{"compound": "I6O18Rb2Zr", "space_group": "R-3", "method": "r2SCAN meta-GGA", "zz component of the Rb electric-field-gradient tensor in its principal axis system [×10²¹ V/m²]": 3.26, "ηQ(Rb)": 0.00, "size of the Rb NMR quadrupolar coupling CQ [MHz]": 10.5, "highest NQR transition frequency for Rb [MHz]": 5.26, "zz component of the Zr electric-field-gradient tensor in its principal axis system [×10²¹ V/m²]": -0.51, "ηQ(Zr)": 0.00}
{"compound": "LaSe3Y", "space_group": "Pmmn", "method": "r2SCAN+rVV10", "zz component of the La electric-field-gradient tensor in its principal axis system [×10²¹ V/m²]": 11.0, "ηQ(La)": 0.66, "size of the La NMR quadrupolar coupling CQ [MHz]": 54.7, "highest NQR transition frequency for La [MHz]": 11.2, "zz component of the Y electric-field-gradient tensor in its principal axis system [×10²¹ V/m²]": 1.84, "ηQ(Y)": 0.34}
{"compound": "LaPdZn3", "space_group": "Cmcm", "method": "r2SCAN meta-GGA", "zz component of the La electric-field-gradient tensor in its principal axis system [×10²¹ V/m²]": 5.21, "ηQ(La)": 0.51, "size of the La NMR quadrupolar coupling CQ [MHz]": 26.0, "highest NQR transition frequency for La [MHz]": 5.41, "zz component of the Pd electric-field-gradient tensor in its principal axis system [×10²¹ V/m²]": 13.4, "ηQ(Pd)": 0.30}
{"compound": "K2Pd3S4", "space_group": "Fddd", "method": "r2SCAN meta-GGA", "zz component of the K electric-field-gradient tensor in its principal axis system [×10²¹ V/m²]": -0.95, "ηQ(K)": 0.15, "size of the K NMR quadrupolar coupling CQ [MHz]": 1.38, "highest NQR transition frequency for K [MHz]": 0.695, "zz component of the S electric-field-gradient tensor in its principal axis system [×10²¹ V/m²]": -1.77, "ηQ(S)": 0.90}
{"compound": "Ca2Ir3PtGa4", "space_group": "P-4m2", "method": "r2SCAN meta-GGA", "zz component of the Ca electric-field-gradient tensor in its principal axis system [×10²¹ V/m²]": 0.83, "ηQ(Ca)": 0.57, "size of the Ca NMR quadrupolar coupling CQ [MHz]": 0.816, "highest NQR transition frequency for Ca [MHz]": 0.169}
{"compound": "V6RuIr5", "space_group": "Cmmm", "method": "r2SCAN meta-GGA", "zz component of the Ru electric-field-gradient tensor in its principal axis system [×10²¹ V/m²]": 6.49, "ηQ(Ru)": 0.22, "size of the Ru NMR quadrupolar coupling CQ [MHz]": 72.2, "highest NQR transition frequency for Ru [MHz]": 21.4}
{"compound": "Sc2Pd3In", "space_group": "P-3m1", "method": "r2SCAN meta-GGA", "zz component of the In electric-field-gradient tensor in its principal axis system [×10²¹ V/m²]": -0.40, "ηQ(In)": 0.00, "size of the In NMR quadrupolar coupling CQ [MHz]": 7.44, "highest NQR transition frequency for In [MHz]": 1.24}
{"compound": "AgAl3Ca2Zn4", "space_group": "P-4m2", "method": "r2SCAN meta-GGA", "zz component of the Ca electric-field-gradient tensor in its principal axis system [×10²¹ V/m²]": 1.07, "ηQ(Ca)": 0.25, "size of the Ca NMR quadrupolar coupling CQ [MHz]": 1.06, "highest NQR transition frequency for Ca [MHz]": 0.225, "zz component of the Ag electric-field-gradient tensor in its principal axis system [×10²¹ V/m²]": 0.75, "ηQ(Ag)": 0.00}
{"compound": "Sc2Sn3Zn6", "space_group": "P-62m", "method": "r2SCAN meta-GGA", "zz component of the Sc electric-field-gradient tensor in its principal axis system [×10²¹ V/m²]": -1.66, "ηQ(Sc)": 0.00, "size of the Sc NMR quadrupolar coupling CQ [MHz]": 8.81, "highest NQR transition frequency for Sc [MHz]": 1.89, "zz component of the Sn electric-field-gradient tensor in its principal axis system [×10²¹ V/m²]": 6.74, "ηQ(Sn)": 0.35}
{"compound": "CsCuKSb", "space_group": "Cmcm", "method": "r2SCAN+rVV10", "zz component of the Cs electric-field-gradient tensor in its principal axis system [×10²¹ V/m²]": -6.21, "ηQ(Cs)": 0.28, "size of the Cs NMR quadrupolar coupling CQ [MHz]": 0.515, "highest NQR transition frequency for Cs [MHz]": 0.109, "zz component of the K electric-field-gradient tensor in its principal axis system [×10²¹ V/m²]": -0.51, "ηQ(K)": 0.70}
{"compound": "C8H2Br4S2", "space_group": "C2/c", "method": "r2SCAN+rVV10", "zz component of the H electric-field-gradient tensor in its principal axis system [×10²¹ V/m²]": 2.95, "ηQ(H)": 0.07, "size of the H NMR quadrupolar coupling CQ [MHz]": 0.204, "highest NQR transition frequency for H [MHz]": 0.156, "zz component of the S electric-field-gradient tensor in its principal axis system [×10²¹ V/m²]": 17.9, "ηQ(S)": 0.67}
{"compound": "C28H18Cl6Cu2N2O16", "space_group": "P-1", "method": "r2SCAN+rVV10", "zz component of the N electric-field-gradient tensor in its principal axis system [×10²¹ V/m²]": 1.95, "ηQ(N)": 0.41, "size of the N NMR quadrupolar coupling CQ [MHz]": 0.961, "highest NQR transition frequency for N [MHz]": 0.818, "zz component of the Cu electric-field-gradient tensor in its principal axis system [×10²¹ V/m²]": -14.7, "ηQ(Cu)": 0.25}
{"compound": "B2FeRh5Ti2", "space_group": "P4/mbm", "method": "r2SCAN meta-GGA", "zz component of the Ti electric-field-gradient tensor in its principal axis system [×10²¹ V/m²]": 2.64, "ηQ(Ti)": 0.72, "size of the Ti NMR quadrupolar coupling CQ [MHz]": 15.8, "highest NQR transition frequency for Ti [MHz]": 3.19, "zz component of the Fe electric-field-gradient tensor in its principal axis system [×10²¹ V/m²]": 4.53, "ηQ(Fe)": 0.00}
{"compound": "Cu2MnS2SnTe2", "space_group": "C2", "method": "r2SCAN meta-GGA", "zz component of the S electric-field-gradient tensor in its principal axis system [×10²¹ V/m²]": 10.4, "ηQ(S)": 0.07, "size of the S NMR quadrupolar coupling CQ [MHz]": 17.5, "highest NQR transition frequency for S [MHz]": 8.75}
{"compound": "AgBr6ThTl", "space_group": "P-31c", "method": "r2SCAN+rVV10", "zz component of the Tl electric-field-gradient tensor in its principal axis system [×10²¹ V/m²]": -0.33, "ηQ(Tl)": 0.00, "zz component of the Ag electric-field-gradient tensor in its principal axis system [×10²¹ V/m²]": -0.119, "ηQ(Ag)": 0.00, "zz component of the Th electric-field-gradient tensor in its principal axis system [×10²¹ V/m²]": -5.26, "ηQ(Th)": 0.00}
{"compound": "C24H22CuN4O4", "space_group": "P-1", "method": "r2SCAN+rVV10", "zz component of the Cu electric-field-gradient tensor in its principal axis system [×10²¹ V/m²]": -6.89, "ηQ(Cu)": 0.46, "size of the Cu NMR quadrupolar coupling CQ [MHz]": 36.6, "highest NQR transition frequency for Cu [MHz]": 19.0}